DFT results

| Crystal | Space group | experimental value | Functional | Remark | Formation energy [eV per atom] |
|---|---|---|---|---|---|
| AlSnGe2C3N | Pm | - | r²SCAN | - | 0.11 |
| Hg2CdBeTe4 | I-4 | - | r²SCAN | - | -0.34 |
| Ba2Y2Ag2S2Te3Se | Cm | - | PET-OMAD-S (machine-learned potential) | - | -1.46 |
| Bi2MnTiBaO | Pmmm | - | BEEF-vdW | doubtful: it includes the strain energy of another functional's geometry | -0.96 |
| Y3C | Immm | - | PET-OMat-S (machine-learned potential) | - | -0.21 |
| SnHf2Se4Te2 | P3m1 | - | HSE | doubtful: it includes the strain energy of another functional's geometry | -0.97 |
| SbNbO4 | Cmc2_1 | - | r²SCAN | - | -2.25 |
| MgBa2Se3 | Immm | - | LAK | - | -1.84 |
| Cs2CaMnBr6 | P-3m1 | - | HSE | - | -1.92 |
| nickel monosilicide | Immm | NiSi (Pnma): formation enthalpy -89.6 kJ/mol, or -0.464 eV/atom (298 K) | r²SCAN | - | -0.32 |
| orthorhombic barium disilicide | Pnma | formation enthalpy -36.6 kcal/mol (298 K) | LDA | doubtful: it includes the strain energy of another functional's geometry | -0.37 |
| In4Al2PBi5 | P3m1 | - | LDA | - | 0.04 |